Simulation summary

| crystal | space group | method | calculated smallest direct gap [eV] |
|---|---|---|---|
| I6InNa2Sc | #146 | WC | 1.806 |